| compound | space group | case | method | result | measured |
|---|---|---|---|---|---|
| MnGeO$_3$ ilmenite | - | - | r²SCAN+U+rVV10 | crystallographic density D$_x$ 5.61 g/cc; decomposition energy (negative if stable) -17 meV/atom | MnGeO3 (orthopyroxene, Pbca): density 4.777 g/cm³ (calculated from lattice constants, X-ray diffraction) |
| B-type Y$_2$O$_3$ | - | - | DFT-r2SCAN | crystallographic density D$_x$ 5.45 g/cc; decomposition energy (negative if stable) 34 meV/atom; cohesive energy of the solid 7.19 eV per atom | density 5.43 g/cm³ (monoclinic); Y2O3 (cubic, Ia-3): cohesive energy 7.27 eV per atom (atomization enthalpy at 298 K, thermochemical cycle) |
| hcp Cd | - | - | DFT-r2SCAN | crystallographic density D$_x$ 8.44 g/cc; decomposition energy (negative if stable) 0 meV/atom; cohesive energy of the solid 1.07 eV per atom; DOS(E$_F$) 0.23 per eV per atom | density 8.64 g/cm³ (given as specific gravity), cohesive energy 1.16 eV per atom (sublimation energy) |
| 2H-NbS$_2$ | - | non-spin-polarized | DFT-r2SCAN | crystallographic density D$_x$ 4.28 g/cc; cohesive energy of the solid 5.31 eV per atom; DOS(E$_F$) 0.937 per eV per atom | NbS2 (hexagonal, P63/mmc): density 4.41 g/cm³; NbS2 (phase not stated): cohesive energy 5.68 eV per atom |
| Sc$_2$TiAs$_2$ | P4/nmm, tetragonal | non-spin-polarized | DFT-r2SCAN | crystallographic density D$_x$ 5.00 g/cc; cohesive energy of the solid 4.99 eV per atom; DOS(E$_F$) 0.472 per eV per atom | - |
| TiMoN$_2$ | Pmmn, orthorhombic | - | DFT-HSE06 | crystallographic density D$_x$ 7.54 g/cc; decomposition energy (negative if stable) 26 meV/atom | - |
| PrMoO$_4$ | C2/c, monoclinic | - | r²SCAN+U | crystallographic density D$_x$ 6.18 g/cc; decomposition energy (negative if stable) -7 meV/atom | - |
| Cu15ZnAl4 | P4/mmm | - | DFT-r2SCAN | crystallographic density D$_x$ 7.77 g/cc; decomposition energy (negative if stable) 8 meV/atom; cohesive energy of the solid 3.88 eV per atom; DOS(E$_F$) 0.28 per eV per atom | - |
| HfZr$_2$N$_4$ | Pnma, orthorhombic | - | DFT-r2SCAN | crystallographic density D$_x$ 8.05 g/cc; decomposition energy (negative if stable) -7 meV/atom; cohesive energy of the solid 7.11 eV per atom | - |
| SbS$_2$ | C2/m, monoclinic | - | r²SCAN+rVV10 | crystallographic density D$_x$ 4.30 g/cc; decomposition energy (negative if stable) 7 meV/atom; cohesive energy of the solid 3.24 eV per atom | - |
| Nb2Ir | P42/mnm | - | r²SCAN+rVV10 | crystallographic density D$_x$ 12.64 g/cc; decomposition energy (negative if stable) -16 meV/atom; cohesive energy of the solid 7.58 eV per atom; DOS(E$_F$) 0.77 per eV per atom | - |
| Cs$_2$ZnSnTe$_4$ | I$\bar{4}$2m, tetragonal | - | DFT-r2SCAN | crystallographic density D$_x$ 5.09 g/cc; decomposition energy (negative if stable) 10 meV/atom; cohesive energy of the solid 2.70 eV per atom | - |
| LaGd3 | P63/mmc | - | DFT-r2SCAN | crystallographic density D$_x$ 7.17 g/cc; decomposition energy (negative if stable) 19 meV/atom; cohesive energy of the solid 3.99 eV per atom; DOS(E$_F$) 0.66 per eV per atom | - |
| MnGaSi | I4/mmm | - | DFT-r2SCAN | crystallographic density D$_x$ 6.40 g/cc; decomposition energy (negative if stable) 122 meV/atom; cohesive energy of the solid 3.69 eV per atom; DOS(E$_F$) 0.42 per eV per atom | - |
| Ca$_3$SbAs | Pmmn, orthorhombic | - | r²SCAN+rVV10 | crystallographic density D$_x$ 3.55 g/cc; decomposition energy (negative if stable) 6 meV/atom; cohesive energy of the solid 3.80 eV per atom | - |
| Fe$_5$Ni$_7$ | P4/mmm, tetragonal | - | DFT-r2SCAN | crystallographic density D$_x$ 8.64 g/cc; decomposition energy (negative if stable) 2 meV/atom; cohesive energy of the solid 4.77 eV per atom; DOS(E$_F$) 0.53 per eV per atom | - |